First-principles data

Cu$_2$CdSiSeSTe$_2$ (P1, triclinic); DFT (r2SCAN); electron band mass: 0.13 m_0
Sc$_2$HfCu (P4/mmm, tetragonal); vdW-DF-cx; lowest ω$_{opt}$(Γ) (< 0 if imaginary): 105.6 cm^-1
Ag2SiSn (P4/mmm); r²SCAN+SOC (remark: doubtful); average v$_F$: 11.53 10⁵ m/s
lonsdaleite Si, +1.5% (0001) biaxial strain, out-of-plane dimension fixed; rMS-RPBEl; E$_{strained}$ − E$_{unstrained}$: 6.814 meV per atom; average in-plane stress (tensile positive): 3.473 GPa
KIF$_6$ (R-3, rhombohedral); DFT-PBEsol; direction-averaged hole mass m$_h$ (harmonic mean): 4.098 m_0; G$_{Hill}$: 5.76 GPa; isotropic Young's modulus in the Voigt–Reuss–Hill (VRH) scheme: 14.94 GPa; c$_{11}$: 22.56 GPa; c$_{12}$: 11.22 GPa
K2ZnCdSTe2 (Cm); r²SCAN+D4; electron band mass: 0.34 m_0
TaCo$_2$Al (Fm-3m, cubic); BEEF-vdW (remark: without LO-TO splitting); top zone-centre optical mode: 312 cm^-1
CrNi$_2$ (P6$_3$/mmc, hexagonal), fixed CrRh$_2$ cell; DFT (r2SCAN) (remark: doubtful); lowest ω$_{opt}$(Γ) (< 0 if imaginary): -112.1 cm^-1
ordered ScSi$_{0.5}$Ge$_{0.5}$Se$_3$ (R3, rhombohedral); rVV10; G$_{Hill}$: 18.55 GPa; isotropic Young's modulus in the Voigt–Reuss–Hill (VRH) scheme: 46.82 GPa; highest Γ-point phonon frequency of the simulation cell: 427.8 cm^-1; enthalpy of mixing ΔH$_{mix}$ from the R-3 end members ScSiSe$_3$ and ScGeSe$_3$: 1.072 meV per atom; ν (Hill average): 0.262
PdGeS$_4$ (P2/m, monoclinic); DFT (LDA) (remark: without LO-TO splitting); top zone-centre optical mode: 360 cm^-1
GaAl2P3 (Imm2), +2% uniaxial strain along [100], other dimensions held; hybrid DFT (HSE06); calculated bandgap energy: 2.21 eV
ordered Sr$_{0.5}$Ba$_{0.5}$O$_2$ (C2/m, monoclinic); vdW-DF2 (remark: doubtful); electron band mass: 0.86 m_0
TiWS$_3$Se (P3m1, trigonal); optB88-vdW; ΔH$_f$: -1.07 eV atom⁻¹
ZrAl$_2$ (P6/mmm, hexagonal), -4.5% uniaxial deformation along [1-100]; HSEsol; average volume per atom: 17.4 A^3/atom
Ba$_3$MgC$_4$N$_8$ (R-3m, rhombohedral); evGW0@PBEsol; calculated bandgap energy: 4.29 eV
MgSc$_3$Cu$_2$ (P4/mmm, tetragonal), fixed MgSc$_3$Ru$_2$ cell; hybrid DFT (HSE06); mean density of states in a window of roughly ±0.2 eV centred on E$_F$: 0.468 states/eV per atom
LaIrGe (P4/nmm, tetragonal); DFT-PBEsol (remark: doubtful); resistivity ρ at 300 K: 63.6 micro-ohm cm
VNO (I4$_1$md, tetragonal); PET-OMAD-S (machine-learned potential) (remark: without LO-TO splitting); top zone-centre optical mode: 799 cm^-1
BaZnO$_2$ (Cmcm, orthorhombic); DFT (LDA); ΔH$_f$: -2.47 eV atom⁻¹
LaCoAgSi$_2$ (F222, orthorhombic); hybrid DFT (HSE06); total magnetic moment per atom: 0.35 μ_B/atom
BaCoAsO$_6$ (P312, trigonal), fixed BaRhAsO$_6$ cell; DFT-PBEsol; total magnetic moment per atom: 0.22 μ_B/atom
Mn$_3$CrAl$_2$B$_4$ (Cm, monoclinic); DFT (r2SCAN) (remark: doubtful); enthalpy of mixing ΔH$_{mix}$ from the Cmmm end members Mn$_2$AlB$_2$ and Cr$_2$AlB$_2$: -5.881 meV per atom
Mo$_2$PdSi$_3$ (Amm2, orthorhombic); MS1; mean density of states in a window of roughly ±0.2 eV centred on E$_F$: 0.725 states/eV per atom
RbIBr$_2$ (R-3m, rhombohedral); hybrid DFT (HSE06); bulk modulus B: 8 GPa